formula & space group & theory & result \\
\hline
BaBi$_{2}$Se$_{4}$ & No. 63 & r2SCAN+rVV10 shifted to the HSE06 gap & refractive index at 589 nm (along a) 5.00; refractive index at 589 nm (along b) 4.38; refractive index at 589 nm (along c) 4.11 \\
melilite-type Sr$_{2}$MnGe$_{2}$O$_{7}$ & - & r2SCAN+U & electron mass (in the ab plane) 0.43 m_e; electron mass (along c) 0.44 m_e \\